Computed values

Within r²SCAN on r²SCAN+rVV10 geometries, an isolated slab with 8 metal-atom layers built from bulk ferroelectric Pca21 HfO2 in the (101) orientation (polar axis ∥ c, 3 O removed and 3 NH put in instead at each surface of a 36 Å² cell) (remark: not checked against measurements; it may have no barrier to the lower form; sensitive to the arrangement of H; only metastable) is found to have a ΔE_vac (P+ surface minus P− surface) of -1.86 eV. an isolated slab with 8 metal-atom layers built from bulk ferroelectric Pca21 Hf0.5Zr0.5O2 in the (001) orientation (polar axis along c, alternating Hf and Zr planes, 1 OH⁻ adsorbed on the positive surface and 1 H⁺ on the negative surface per 26 Å² cell) was studied in r²SCAN on r²SCAN+rVV10 geometries (remark: not checked against measurements; sensitive to the arrangement of H), where its ΔE_vac (P+ surface minus P− surface) equals 0.27 eV.